Calculated properties

NaZnVO4 (space group I-4, tetragonal) / r2SCAN / electric field gradient Vzz at O 3.68 ×10²¹ V/m² / η of the EFG at O 0.46 / O NQCC (absolute value) 2.28 MHz / highest NQR transition frequency for O 0.659 MHz
LaRhIn (space group P-62m, hexagonal) / r2SCAN (remark: metallic, and in good metals electrons carry most of the heat) / electronic thermal conductivity from the Wiedemann–Franz law at 300 K 7.7 W/(m K) / B/G 3.60 / longitudinal wave velocity 3.82 km s⁻¹ / sound velocity vT (shear mode) 1.72 km s⁻¹ / average speed of sound 1.94 km s⁻¹ / Debye temperature TD 203 K / κL,min 0.50 W/(m K)